DFT results

| Compound | System | Theory | Remark | O 1s binding energy relative to the average for oxygen in the defect-free film [eV] |
|---|---|---|---|---|
| low-density amorphous InGaZnO4 (5.24 g/cm³) | O atom (neighbours Ga at 1.86 Å (which has 4 O), Ga at 1.86 Å (4 O), In at 2.17 Å (5 O)), defect-free, quenched sample 3 | LAK ΔSCF on r2SCAN geometries | not checked against measurements; a learned potential made the glass | 0.08 |